Simulation summary

## gaseous Ru(CH3O)F4
PBE0-D3(BJ)//ωB97X-D3(BJ) results
spin-state splitting ΔEDQ = E(doublet) − E(quartet): 45.7 kJ mol⁻¹

## gaseous Ir(CH3O)3F3
r²SCAN-D4//ωB97X-D3(BJ) results
remark: the doublet is spin-contaminated, so the true gap may be twice this; strong spin-orbit coupling is left out
spin-state splitting ΔEDQ = E(doublet) − E(quartet): 19.7 kJ mol⁻¹

## gaseous Co(OSi(OH)3)Cp
PW6B95-D3(BJ)//ωB97X-D3(BJ) results
spin-state splitting ΔEDQ = E(doublet) − E(quartet): 30.6 kJ mol⁻¹